{"compound": "LaZrZn₆", "space_group": "P6̄m2, no. 187", "method": "r2SCAN+D3(BJ)-ATM", "density of states within about 0.2 eV of the Fermi level [states/eV per atom]": 0.479}
{"compound": "TiIr", "space_group": "Cmmm, no. 65", "method": "GAM", "density of states within about 0.2 eV of the Fermi level [states/eV per atom]": 0.860, "mean Fermi velocity [10⁵ m/s]": 3.594, "shear modulus (Hill average) [GPa]": 100.5, "Young's modulus (Hill average) [GPa]": 260.2, "Poisson's ratio (Hill average)": 0.295, "longitudinal speed of sound in a polycrystal [km/s]": 5.085}
{"compound": "SrCuNiZn2", "space_group": "Cmcm", "system": "on the lattice of SrNiAuZn2", "method": "LDA", "density of states within about 0.2 eV of the Fermi level [states/eV per atom]": 0.497}
{"compound": "SrAgO₂", "space_group": "P4/mmm, no. 123", "method": "LDA", "density of states within about 0.2 eV of the Fermi level [states/eV per atom]": 0.163, "mean Fermi velocity [10⁵ m/s]": 7.889, "shear modulus (Hill average) [GPa]": 62.92, "Young's modulus (Hill average) [GPa]": 160.6, "elastic constant C11 [GPa]": 324.4, "elastic constant C12 [GPa]": 124.1}
{"compound": "CoPdSi₂", "space_group": "Pmc2₁, no. 26", "system": "in the unit cell of IrPdSi₂", "method": "HSE06", "density of states within about 0.2 eV of the Fermi level [states/eV per atom]": 0.127}
{"compound": "Mg2GaSi", "space_group": "Amm2", "system": "-2.25% uniaxial strain along [100]", "method": "HSE06", "density of states within about 0.2 eV of the Fermi level [states/eV per atom]": 0.157, "mean Fermi velocity [10⁵ m/s]": 10.43, "energy relative to the unstrained cell [meV/atom]": 3.768, "uniaxial stress, positive in tension [GPa]": -2.898}
{"compound": "InAl3AsBi3", "space_group": "R3m", "method": "HSE06", "density of states within about 0.2 eV of the Fermi level [states/eV per atom]": 0.035}
{"compound": "RuRhAl₂", "space_group": "P4/mmm, no. 123", "method": "r2SCAN", "density of states within about 0.2 eV of the Fermi level [states/eV per atom]": 0.360, "mean Fermi velocity [10⁵ m/s]": 6.465, "shear modulus (Hill average) [GPa]": 127.9, "Young's modulus (Hill average) [GPa]": 321.6, "elastic constant C11 [GPa]": 389.9, "elastic constant C12 [GPa]": 135.2}